DFT results

When 4H-SiC (P63mc) with Cd on 2.78% of the C sites (1.3×10²¹ cm⁻³) (periodic array of neutral dopants, site beside 4 Si (hexagonal), at the undoped r2SCAN lattice, site symmetry 3m, no spin-orbit coupling) is calculated with HSE06 on r²SCAN geometries (remark: not checked against measurements; another form is close in energy, and other methods may prefer it), the computed mean energy of the second-lowest minority-spin impurity band in the gap (above the valence band edge) is 2.31 eV, the computed bottom of the second-lowest minority-spin impurity band in the gap (above the valence band edge) is 2.01 eV, the computed top of the second-lowest minority-spin impurity band in the gap (above the valence band edge) is 3.17 eV, the filling of the second-lowest minority-spin impurity band in the gap is 75 %, the share on Cd of the second-lowest minority-spin impurity band in the gap is 30 % and the share on Cd's neighbors of the second-lowest minority-spin impurity band in the gap is 31 %.
When GaN (hexagonal, P63mc) with 6.25% Ca occupancy on the Ga site (2.7×10²¹ cm⁻³) (periodic array of neutral dopants, at the undoped r2SCAN lattice, no spin-orbit coupling) is calculated with HSE06 on r²SCAN geometries (remark: not checked against measurements; the valence band edge is ill-defined), the computed mean energy of the second-lowest minority-spin impurity band in the gap (above the valence band edge) is 0.90 eV, the computed bottom of the second-lowest minority-spin impurity band in the gap (above the valence band edge) is 0.82 eV, the computed top of the second-lowest minority-spin impurity band in the gap (above the valence band edge) is 0.93 eV, the filling of the second-lowest minority-spin impurity band in the gap is 8 %, the share on Ca of the second-lowest minority-spin impurity band in the gap is 12 % and the share on Ca's neighbors of the second-lowest minority-spin impurity band in the gap is 72 %.